Computed values

* monoclinic hafnium oxide, technetium substitutional on hafnium, total magnetic moment 0 μB for q = -3 and 1 μB for q = -4, metastable configuration at q = -3: HISS (remark: one charge is never the lowest (negative U); a lower electronic state was found; such values missed their lab check) vertical emission energy if radiative (electron capture at charge -3) 0.87 eV, vertical photoionization energy (electron release from charge -4) 2.97 eV